Compound & System & Functional & Remark & Isotropic ³¹P hyperfine coupling a [MHz] & Axial ³¹P hyperfine coupling b (A∥ = a + 2b) [MHz] \\
\hline
cubic GaP & Si atom occupying a Ga lattice site paired with a P vacancy (Si$_{Ga}$–V$_{P}$), charge +1, spin 1/2, about Cs symmetry, nucleus: P with 1 Si at 2.29 Å and 3 Ga at 2.39 Å, 2.29 Å from the atom with the most spin & r²SCAN on HSE06 geometries & this charge is never the stable one; the isotropic part lacks core polarization & 58.1 & 12.4 \\